Computed values

Crystal; Symmetry; Method; Volume [Å³/atom]
Cd5HgZn2S8; P3m1, trigonal; Stillinger-Weber (force field); 23.5